Calculated properties

crystal & symmetry & case & theory & remark & lowest resonant phonon-scattering frequency (sharp or broad, from the scattering phase shifts) [THz] \\
\hline
zinc-blende InP & F-43m & H on P's site, charge +2, H relaxed off the site & PBEsol (partly with r2SCAN force constants) + T-matrix & not checked against measurements; the defect's scattering is probably a little low; a charged defect's resonance can depend on the cell's size & 1.4 \\
zincblende indium monoarsenide & F4̄3m & vanadium replacing indium, neutral, 2 unpaired electrons & HSE06 (partly with r2SCAN force constants) + T-matrix & not checked against measurements; leaves out scattering by the defect's spin or reorientation & 2.5 \\